{"compound": "β-Al1.5Ga0.5O3/β-Al0.5Ga1.5O3 heterostructure grown on β-Al1.5Ga0.5O3(010)", "method": "a dielectric-dependent hybrid + SOC", "electron barrier from the first layer into the second [eV]": -1.09, "calculated first layer's gap [eV]": 7.06, "calculated second layer's gap [eV]": 5.74}
{"compound": "Immm Rb2PtS2(011) on R-3m MgCN2(01-12)", "method": "r2SCAN+rVV10 with HSE06 band edges", "valence offset (film less substrate) [eV]": 2.09, "conduction offset (film less substrate) [eV]": -0.526}
{"compound": "tetragonal PrOBr (001) covered by orthorhombic Cu2SnTe3 (010)", "method": "r2SCAN+rVV10", "shortest distance across [Å]": 3.47, "interface dipole [eV]": 0.0821}
{"compound": "body-centered cubic W (110) covered by orthorhombic Ru2Si (010)", "method": "r2SCAN+rVV10", "work of separation [J/m²]": 5.46, "shortest distance across [Å]": 2.47, "contact potential [eV]": -0.0892}
{"compound": "tetragonal ZnGeP2 (110)/cubic ZnS (110)", "method": "r2SCAN+rVV10 with HSE06 band edges", "valence offset (film less substrate) [eV]": 1.26, "conduction offset (film less substrate) [eV]": -0.274}
{"compound": "CaLa5S8 (calcium lanthanum sulfide)", "space_group": "I-4", "method": "r2SCAN", "shear modulus [GPa]": 34, "Young's modulus [GPa]": 87}
{"compound": "monolayer antimonene in contact with ZrN (100)", "method": "r2SCAN+rVV10 with HSE06 band edges", "remark": "the sheet didn't stay whole; this method failed a lab check: a barrier's change between two contacts, against spectra", "electron barrier [eV]": 0.565, "hole barrier [eV]": 0.904}
{"compound": "monoclinic Pt3Si (10-1) on top of cubic La2Hf2O7 (110)", "method": "r2SCAN+rVV10 with HSE06 band edges", "remark": "this method failed a lab check: a barrier's change between two metals on one substrate", "electron barrier [eV]": 2.04, "hole barrier [eV]": 3.86}
{"compound": "Al0.125Ga0.875Sb/AlSb heterostructure grown on InAs(110)", "method": "HSE06 + SOC", "electron barrier from the first layer into the second [eV]": 0.249, "hole barrier from the first layer into the second [eV]": 0.372, "calculated first layer's gap [eV]": 0.741, "calculated second layer's gap [eV]": 1.36}
{"compound": "Pt (111)/LiF (001)", "method": "r2SCAN+rVV10", "spacing [Å]": 2.90}
{"compound": "Bi (0001)/SnO (001)", "method": "r2SCAN+rVV10", "remark": "this method failed a lab check: a work of adhesion's change between two substrates", "work of separation [J/m²]": 0.350, "work of adhesion (at most twice the metal's surface energy) [J/m²]": 0.346, "contact angle [degrees]": 83.6}
{"compound": "cubic GaAs (111)B covered by rhombohedral Ge4As2Te7 (0001)", "method": "r2SCAN+rVV10", "work of separation [J/m²]": 0.487, "shortest distance across [Å]": 2.65, "interface dipole [eV]": -0.696}
{"compound": "rhombohedral MgTiO3 (0001) covered by inverse perovskite Ti3AlN (111)", "method": "r2SCAN+rVV10", "remark": "this method failed a lab check: work of separation", "work of separation [J/m²]": 2.23}
{"compound": "cubic CuI (110) covered by cubic LaZn (110)", "method": "r2SCAN+rVV10", "shortest distance across [Å]": 2.39, "interface dipole [eV]": -0.652}
{"compound": "3R-CuCrO2 (1-102) covered by tetragonal SrNb4O6 (001)", "method": "r2SCAN+rVV10", "shortest distance across [Å]": 2.08, "interface dipole [eV]": -0.826}
{"compound": "scheelite-type CaWO4 (001) covered by tetragonal CaO2 (001)", "method": "r2SCAN+rVV10", "work of separation [J/m²]": 0.477, "shortest distance across [Å]": 2.37, "interface dipole [eV]": 0.146}